Q: What does transition-state theory on r2SCAN+rVV10 give for the reaction MoCl5 → MoCl4* + Cl* at a full inhibitor layer of thiophene (bound by thiophene → C4H3S* + ½ H2; 3.9 per nm²), less one molecule per cell, on clean (100) surface of TiN (1.78 nm² supercell, gas pressure 10 Pa) (remark: not checked against measurements; its electronic state is in doubt; the product can fall back, so it assumes a further step that takes 1 s; with estimated vibrations)?
A: The log10 of the net rate per site in s⁻¹ at 250 °C, for this reaction in the absence of competing ones is 3.9, the log10 of the net rate per site in s⁻¹ at 400 °C, for this reaction in the absence of competing ones is 3.3 and the log10 of the net rate per site in s⁻¹ at 550 °C, for this reaction in the absence of competing ones is 2.8.

Q: What does transition-state theory on ωB97M-V//r2SCAN+rVV10 give for the reaction tBuCOOH → O2CtBu* + H* (by O-H scission; tBuCOOH = pivalic acid) on amorphous Al2O3 with 7.2 OH per nm² (1.11 nm² cell, gas at 10 Pa) (remark: r2SCAN+rVV10 missed its lab check on sticking probabilities; includes a surface proton's move; one patch of a glass that a learned potential made; the product can fall back, so it assumes a further step that takes 1 s; the slab has a lower form; with estimated vibrations)?
A: The log10 of the net rate per site in s⁻¹ at 150 °C, for this reaction in the absence of competing ones is 1.5, the log10 of the net rate per site in s⁻¹ at 250 °C, for this reaction in the absence of competing ones is 1.1, the log10 of the net rate per site in s⁻¹ at 350 °C, for this reaction in the absence of competing ones is -1.0 and the log10 of the net rate per site in s⁻¹ at 450 °C, for this reaction in the absence of competing ones is -2.8.

Task: estimate the transition-state theory on HSE06-D3(BJ)//r2SCAN+rVV10 result for the reaction [C5H7O2]* + RuO4 → [C5H7O2]O2RuO2* at a full inhibitor layer of acetylacetone (enol) (bound by Hacac + NH2* → C5H7O2* + NH3; 3.4 per nm²) on amorphous Si3N4 film surface with NH2 and NH site densities of 4.3 and 4.3 nm⁻², respectively (1.16 nm² supercell, gas pressure 10 Pa) (remark: not checked against measurements; its edge-sharing tetrahedra may be unusually reactive; one patch of a glass that a learned potential made; the product can fall back, so it assumes a further step that takes 1 s; the slab has a lower form; with estimated vibrations).
Answer: log10 of the net rate per site in s⁻¹ at 150 °C, for this reaction in the absence of competing ones 2.6, log10 of the net rate per site in s⁻¹ at 250 °C, for this reaction in the absence of competing ones 2.2 and log10 of the net rate per site in s⁻¹ at 350 °C, for this reaction in the absence of competing ones 1.9

Task: estimate the transition-state theory on optB88-vdW//r2SCAN+rVV10 result for the reaction O-H* + HfCp2Me2 → O-Hf(C5H5)Me2* + CpH (HfCp2Me2 = bis(cyclopentadienyl)dimethylhafnium) on a-MoO3 surface (4.1 OH nm⁻²) representing the native oxide of molybdenum (1.46 nm² supercell, gas pressure 10 Pa) (remark: r2SCAN+rVV10 missed its lab check on sticking probabilities; an upper limit; from a constrained structure, not a true saddle; one patch of a glass that a learned potential made; with estimated vibrations).
Answer: log10 of the net rate per site in s⁻¹ at 150 °C, for this reaction in the absence of competing ones -1.6, log10 of the net rate per site in s⁻¹ at 250 °C, for this reaction in the absence of competing ones -1.7, log10 of the net rate per site in s⁻¹ at 350 °C, for this reaction in the absence of competing ones -1.7 and log10 of the net rate per site in s⁻¹ at 450 °C, for this reaction in the absence of competing ones -1.7

Q: What does transition-state theory on rev-vdW-DF2//r2SCAN+rVV10 give for the reaction Ru(EtCp)2 → C14H17Ru* + H* (by C-H scission; Ru(EtCp)2 = bis(ethylcyclopentadienyl)ruthenium) at a full inhibitor layer of trimethylamine (bound by NMe3 → C3H8N* + ½ H2; 3.2 per nm²) on clean Ru(0001) surface (1.57 nm² supercell, gas pressure 10 Pa) (remark: not checked against measurements; an unconfirmed saddle; assumes that the H is carried off; with estimated vibrations)?
A: The log10 of the net rate per site in s⁻¹ at 150 °C, for this reaction in the absence of competing ones is -6.0, the log10 of the net rate per site in s⁻¹ at 250 °C, for this reaction in the absence of competing ones is -5.2 and the log10 of the net rate per site in s⁻¹ at 350 °C, for this reaction in the absence of competing ones is -4.6.

Q: What does transition-state theory on HSE06-D3(BJ)//r2SCAN+rVV10 give for the reaction O-H* + Ru(EtCp)(dmpd) → O-Ru(EtCp)* + Hdmpd (Ru(EtCp)(dmpd) = (2,4-dimethylpentadienyl)(ethylcyclopentadienyl)ruthenium) at a full inhibitor layer of butylphosphonic acid (bound by BuPO3H2 + OH* → PC4H10O3* + H2O; 3.4 per nm²) on amorphous SiO2 surface bearing 4.1 OH groups per nm² (1.45 nm² supercell, gas pressure 10 Pa) (remark: not checked against measurements; from a constrained structure, not a true saddle; one patch of a glass that a learned potential made; the final products' energy is unknown; the slab has a lower form; with estimated vibrations)?
A: The log10 of the net rate per site in s⁻¹ at 150 °C, for this reaction in the absence of competing ones is -38.6, the log10 of the net rate per site in s⁻¹ at 250 °C, for this reaction in the absence of competing ones is -31.6 and the log10 of the net rate per site in s⁻¹ at 350 °C, for this reaction in the absence of competing ones is -26.7.

Task: estimate the transition-state theory on r2SCAN+rVV10 result for the reaction HfCl4 → HfCl3* + Cl* at a full inhibitor layer of ethanethiol (bound by EtSH → C2H5S* + ½ H2; 6.1 per nm²) on clean Cu(111) surface (1.48 nm² supercell, gas pressure 10 Pa) (remark: not checked against measurements; a product has no bond to the surface, and might desorb; from a constrained structure, not a true saddle; includes a rearrangement of the surface; the inhibitors move aside, over an unknown barrier; the product can fall back, so it assumes a further step that takes 1 s; with estimated vibrations).
Answer: log10 of the net rate per site in s⁻¹ at 150 °C, for this reaction in the absence of competing ones -13.5, log10 of the net rate per site in s⁻¹ at 250 °C, for this reaction in the absence of competing ones -13.3 and log10 of the net rate per site in s⁻¹ at 350 °C, for this reaction in the absence of competing ones -13.1

Q: What does transition-state theory on HSE06-D3(BJ)//r2SCAN+rVV10 give for the reaction MoCl5 → MoCl4* + Cl* at a full inhibitor layer of acetylacetone (enol) (bound by Hacac + OH* → C5H7O2* + H2O; 2.8 per nm²), less one molecule per cell, on wurtzite CoO(0001) with 5.7 bridging OH per nm² (a model of cobalt's native oxide) (1.40 nm² cell, gas at 10 Pa) (remark: not checked against measurements; a product has no bond to the surface, and might desorb; a surface atom is drawn up, over an unknown barrier; its electronic state is in doubt; the product can fall back, so it assumes a further step that takes 1 s; with estimated vibrations)?
A: The log10 of the net rate per site in s⁻¹ at 250 °C, for this reaction in the absence of competing ones is -10.4, the log10 of the net rate per site in s⁻¹ at 400 °C, for this reaction in the absence of competing ones is -8.0 and the log10 of the net rate per site in s⁻¹ at 550 °C, for this reaction in the absence of competing ones is -6.4.

Q: What does transition-state theory on optB88-vdW//r2SCAN+rVV10 give for the reaction Mo(PhEt)2 → C16H19Mo* + H* (by C-H scission; Mo(PhEt)2 = bis(ethylbenzene)molybdenum) at a full inhibitor layer of trimethoxy(propyl)silane (bound by Si(nPr)(OMe)3 → SiC5H13O2* + CH2O* + ½ H2; 2.0 per nm²) on clean W(110) surface (1.48 nm² supercell, gas pressure 10 Pa) (remark: not checked against measurements; assumes that the H is carried off; the inhibitors move aside, over an unknown barrier; with estimated vibrations)?
A: The log10 of the net rate per site in s⁻¹ at 150 °C, for this reaction in the absence of competing ones is -15.2, the log10 of the net rate per site in s⁻¹ at 250 °C, for this reaction in the absence of competing ones is -12.9 and the log10 of the net rate per site in s⁻¹ at 350 °C, for this reaction in the absence of competing ones is -11.2.

Task: estimate the transition-state theory on optB88-vdW//r2SCAN+rVV10 result for the reaction C3H7Cl2OSi* + H* → C3H8Cl2OSi at a full inhibitor layer of trichloro(propyl)silane (bound by Si(nPr)Cl3 + H* → SiC3H7Cl2* + HCl; 2.5 per nm²) on amorphous HfO2 surface bearing 6.7 OH groups per nm² (A = 1.19 nm² per cell) (remark: r2SCAN+rVV10 missed its lab check on layers' densities and losses; one patch of a glass that a learned potential made; the loss may only thin the layer).
Answer: log10 of the net rate per site in s⁻¹ at 150 °C, for this reaction in the absence of competing ones -11.7, log10 of the net rate per site in s⁻¹ at 250 °C, for this reaction in the absence of competing ones -5.9, log10 of the net rate per site in s⁻¹ at 350 °C, for this reaction in the absence of competing ones -1.9 and log10 of the net rate per site in s⁻¹ at 450 °C, for this reaction in the absence of competing ones 0.9

Task: estimate the transition-state theory on r2SCAN+rVV10 result for the reaction [C6H5N]H* + Hf(NMe2)4 → [C6H5N]Hf(NMe2)3* + HNMe2 (Hf(NMe2)4 = tetrakis(dimethylamido)hafnium) at a full inhibitor layer of aniline (bound by aniline → C6H6N* + ½ H2; 2.0 per nm²), less one molecule per cell, on clean Co(0001) surface (1.47 nm² supercell, gas pressure 10 Pa) (remark: not checked against measurements; with estimated vibrations).
Answer: log10 of the net rate per site in s⁻¹ at 150 °C, for this reaction in the absence of competing ones 3.3, log10 of the net rate per site in s⁻¹ at 250 °C, for this reaction in the absence of competing ones 1.7 and log10 of the net rate per site in s⁻¹ at 350 °C, for this reaction in the absence of competing ones 0.6

Task: estimate the transition-state theory on r2SCAN+rVV10 result for the reaction O-[C3H9Si]* + Ru(EtCp)2 → O-Ru(EtCp)* + [C3H9Si]EtCp (Ru(EtCp)2 = bis(ethylcyclopentadienyl)ruthenium) at a full inhibitor layer of (dimethylamino)trimethylsilane (bound by SiMe3(NMe2) + H* → SiC3H9* + C2H7N; 3.4 per nm²) on amorphous InGaZnO4 surface bearing 6.9 OH groups per nm² (1.16 nm² supercell, gas pressure 10 Pa) (remark: not checked against measurements; crowded by its periodic images; from a constrained structure, not a true saddle; one patch of a glass that a learned potential made; the final products' energy is unknown; the slab has a lower form; with estimated vibrations).
Answer: log10 of the net rate per site in s⁻¹ at 150 °C, for this reaction in the absence of competing ones -68.1, log10 of the net rate per site in s⁻¹ at 250 °C, for this reaction in the absence of competing ones -55.4 and log10 of the net rate per site in s⁻¹ at 350 °C, for this reaction in the absence of competing ones -46.7

Task: estimate the transition-state theory on HSE06-D3(BJ)//r2SCAN+rVV10 result for the reaction O-H* + Ru(EtCp)(NC4H4) → O-Ru(NC4H4)* + EtCpH (Ru(EtCp)(NC4H4) = (ethylcyclopentadienyl)(pyrrolyl)ruthenium) on Cu2O(100) with 5.6×10¹⁴ cm⁻² bridging OH (copper native oxide model) (1.43 nm² supercell, gas pressure 10 Pa) (remark: r2SCAN+rVV10 missed its lab check on sticking probabilities; a lower path may exist; with estimated vibrations).
Answer: log10 of the net rate per site in s⁻¹ at 150 °C, for this reaction in the absence of competing ones -15.8, log10 of the net rate per site in s⁻¹ at 250 °C, for this reaction in the absence of competing ones -12.5, log10 of the net rate per site in s⁻¹ at 350 °C, for this reaction in the absence of competing ones -10.7 and log10 of the net rate per site in s⁻¹ at 450 °C, for this reaction in the absence of competing ones -9.4

Q: What does transition-state theory on rev-vdW-DF2//r2SCAN+rVV10 give for the reaction [O]* + Mo(NtBu)2(NMe2)2 → NMe2* + [O]Mo(NtBu)2(NMe2) (Mo(NtBu)2(NMe2)2 = bis(tert-butylimido)bis(dimethylamido)molybdenum) at a full inhibitor layer of acetic acid (bound by AcOH → C2H3O* + O* + ½ H2; 3.9 per nm²) on clean Mo(110) surface (1.54 nm² supercell, gas pressure 10 Pa) (remark: not checked against measurements; no saddle was found; the products lie above the transition state; with estimated vibrations)?
A: The log10 of the net rate per site in s⁻¹ at 150 °C, for this reaction in the absence of competing ones is -29.2, the log10 of the net rate per site in s⁻¹ at 250 °C, for this reaction in the absence of competing ones is -23.2 and the log10 of the net rate per site in s⁻¹ at 350 °C, for this reaction in the absence of competing ones is -19.1.

Q: What does transition-state theory on rev-vdW-DF2//r2SCAN+rVV10 give for the reaction Ru(acac)2(CO)2 → Ru(acac)2(CO)* + CO* (with further changes of bonds; Ru(acac)2(CO)2 = bis(acetylacetonato)dicarbonylruthenium) on bare (001) face of TiSi2 in the C54 structure (Strukturbericht notation) (1.57 nm² supercell, gas pressure 10 Pa) (remark: this method missed its lab check on sticking probabilities; a lower path may exist; a lower, reacted state exists; includes a rearrangement of the surface; other bonds change too; the adsorbed molecule has a nearly broken bond; the product can fall back, so it assumes a further step that takes 1 s; the slab has a lower form; with estimated vibrations)?
A: The log10 of the net rate per site in s⁻¹ at 150 °C, for this reaction in the absence of competing ones is -14.2, the log10 of the net rate per site in s⁻¹ at 250 °C, for this reaction in the absence of competing ones is -11.3, the log10 of the net rate per site in s⁻¹ at 350 °C, for this reaction in the absence of competing ones is -9.4 and the log10 of the net rate per site in s⁻¹ at 450 °C, for this reaction in the absence of competing ones is -8.0.

Q: What does transition-state theory on r2SCAN+rVV10 give for the reaction Ru(tmm)(CO)3 → Ru(tmm)(CO)2* + CO (Ru(tmm)(CO)3 = tricarbonyl(trimethylenemethane)ruthenium) on OH-terminated 4H-SiC(0001) (one OH per surface Si atom) (0.98 nm² supercell, gas pressure 10 Pa) (remark: this method missed its lab check on sticking probabilities; a higher saddle may lie on the way; on the hexagonally stacked one of this polytype's two terraces)?
A: The log10 of the net rate per site in s⁻¹ at 150 °C, for this reaction in the absence of competing ones is -16.9, the log10 of the net rate per site in s⁻¹ at 250 °C, for this reaction in the absence of competing ones is -13.7, the log10 of the net rate per site in s⁻¹ at 350 °C, for this reaction in the absence of competing ones is -11.4 and the log10 of the net rate per site in s⁻¹ at 450 °C, for this reaction in the absence of competing ones is -9.8.

Q: What does transition-state theory on r2SCAN+rVV10 give for the reaction B2H6 → B2H5* + H* on bare Si(100), with buckled dimers (p(2×2)) (1.18 nm² cell, gas at 10 Pa) (remark: this method missed its lab check on sticking probabilities; a by-product's leaving isn't counted; a lower path may exist; other bonds change too; the product can fall back, so it assumes a further step that takes 1 s)?
A: The log10 of the net rate per site in s⁻¹ at 150 °C, for this reaction in the absence of competing ones is 4.5, the log10 of the net rate per site in s⁻¹ at 250 °C, for this reaction in the absence of competing ones is 4.0, the log10 of the net rate per site in s⁻¹ at 350 °C, for this reaction in the absence of competing ones is 3.4 and the log10 of the net rate per site in s⁻¹ at 450 °C, for this reaction in the absence of competing ones is 1.8.

Task: estimate the transition-state theory on ωB97M-V//r2SCAN+rVV10 result for the reaction [C2H5O]* + MoO2Cl2 → Cl* + [C2H5O]MoO2Cl at a full inhibitor layer of ethanol (bound by EtOH + OH* → C2H5O* + H2O; 4.1 per nm²) on amorphous TiO2 surface bearing 4.1 OH groups per nm² (1.46 nm² supercell, gas pressure 10 Pa) (remark: not checked against measurements; in the adsorbed product the ligand only bridges to the surface; no saddle was found; one patch of a glass that a learned potential made; the products lie above the transition state; with estimated vibrations).
Answer: log10 of the net rate per site in s⁻¹ at 250 °C, for this reaction in the absence of competing ones 4.1, log10 of the net rate per site in s⁻¹ at 400 °C, for this reaction in the absence of competing ones 4.1 and log10 of the net rate per site in s⁻¹ at 550 °C, for this reaction in the absence of competing ones 4.0